Computed values

interstitial H in amorphous InGaZnO4 of low density (5.53 g/cm³) (charge +1, as a hydroxyl whose O is bonded to In at 2.19 Å, In at 2.20 Å, Zn at 2.27 Å, with the next O 2.11 Å from H) was studied in r2SCAN (remark: a learned potential made the glass; this method's wavenumbers just missed their lab check), where its harmonic vibrational frequency of the O-H stretch equals 3461 cm-1, its O–H distance equals 0.981 Å and its Bader charge of H equals 0.60 e.